First-principles data

| Formula | Space group | System | Method | Remark | Result |
|---|---|---|---|---|---|
| scandium sulfide (Sc3S2) | R-3c | - | r²SCAN+D3(BJ) | - | mean atomic volume 19.6 A^3/atom |
| Pt-Ni-Cu-Al compound Pt3Ni2CuAl6 | Cmmm | neutral antisite aluminum on the nickel sublattice, cell size N_atoms = 24 | AM05 | - | near-Fermi-level density of states (DOS, window half-width ≈ 0.4 eV) 0.288 states/eV per atom |
| ScMg2SbO6 | R3 | neutral antimony vacancy, cell size N_atoms = 40 | r²SCAN | - | net spin magnetic moment per cell 5 μB; largest local magnetic moment (spin contribution) 0.747 μB |
| Fe-Al compound Fe3Al | P63/mmc | (10-10)-oriented surface, 8.8 Å thick film | BLYP | doubtful: it includes the strain energy of another functional's geometry | surface formation energy 1.31 J/m² |